Simulation summary

gaseous Si(OH)(OtBu)2, name: bis(tert-butoxo)(hydroxo)silicon by ωB97X-D3(BJ) → zero-point energy 7.317 eV
gaseous TeF4⁺, doublet, cation of: tellurium tetrafluoride by ωB97X-D3(BJ) → zero-point energy 0.234 eV, lowest harmonic wavenumber 121 cm-1, highest harmonic wavenumber 779 cm-1
gaseous ZrF4(NCMe)⁺, doublet, rearranged, cation of: (acetonitrile)tetrafluorozirconium by ωB97X-D3(BJ) → zero-point energy 1.536 eV
gaseous AlCl3(SMe2)⁺, doublet, in loosely held pieces, cation of: trichloro(dimethyl sulfide)aluminium by ωB97X-D3(BJ) → zero-point energy 2.218 eV
gaseous Rh(iPr-amd)⁻, quartet, anion of: (N,N'-diisopropylacetamidinato)rhodium by ωB97X-D3(BJ) (remark: a ground state's spin is unsure) → zero-point energy 6.615 eV
gaseous WCl5(SMe)⁻, doublet, anion of: pentachloro(methanethiolato)tungsten by ωB97X-D3(BJ) → zero-point energy 1.247 eV
gaseous SiMe3(dmae)⁺, doublet, cation of: (2-dimethylaminoethoxy)trimethylsilane by ωB97X-D3(BJ) → zero-point energy 6.969 eV
gaseous ZnMe(NEt2), name: (diethylamido)(methyl)zinc by ωB97X-D3(BJ) → zero-point energy 4.747 eV
gaseous BaH⁺, singlet, cation of: barium monohydride by ωB97X-D3(BJ) → zero-point energy 0.086 eV, harmonic wavenumber 1394 cm-1
gaseous Ru(allyl)2(CO)2, name: bis(allyl)dicarbonylruthenium by ωB97X-D3(BJ) → zero-point energy 4.413 eV
gaseous ZnHPh, name: hydrido(phenyl)zinc by ωB97X-D3(BJ) → zero-point energy 2.653 eV
gaseous Ge(OEt), name: ethoxogermanium by ωB97X-D3(BJ) → zero-point energy 1.912 eV
gaseous Ir(C5Me5)(cod)⁺, doublet, cation of: (1,5-cyclooctadiene)(pentamethylcyclopentadienyl)iridium by ωB97X-D3(BJ) → zero-point energy 11.159 eV
gaseous ZrCp(NMe2)2⁺, singlet, cation of: (cyclopentadienyl)bis(dimethylamido)zirconium by ωB97X-D3(BJ) → zero-point energy 6.831 eV
gaseous MoF4Cl⁺, singlet, cation of: chlorotetrafluoromolybdenum by ωB97X-D3(BJ) → zero-point energy 0.332 eV, lowest harmonic wavenumber 66 cm-1, highest harmonic wavenumber 819 cm-1
gaseous AlMe2(NHMe)⁻, doublet, anion of: dimethyl(methylamido)aluminium by ωB97X-D3(BJ) (remark: the ion is at best metastable) → zero-point energy 3.363 eV